DFT results

Compound & System & Method & Remark & Result \\
\hline
HfO$_{2}$:Mg (Pca2₁, 3.12% cation-site substitution, 1.56% of O sites vacant for charge balance) & (111) layer under equibiaxial strain of +2%, one Hf$_{31}$MgO$_{63}$ special quasi-random cell, domain-wall-free polarization reversal through the tetragonal phase & r2SCAN+rVV10 & the tetragonal structure is distorted & cell volume per cation at the saddle point 33.65 Å³; calculated band gap (at the transition state) 4.69 eV \\
two-atom system of uncharged Mn and W in free space & pair energy minus the sum of the isolated-atom energies, lowest state found & scalar-relativistic LDA & not checked against measurements & E$_{int}$ at R = 0.3 Å 10157.4 eV; E$_{int}$ at R = 0.35 Å 6742.9 eV; E$_{int}$ at R = 0.4 Å 4565.4 eV; E$_{int}$ at R = 0.45 Å 3171.6 eV; E$_{int}$ at R = 0.5 Å 2264.9 eV; E$_{int}$ at R = 0.6 Å 1219.7 eV \\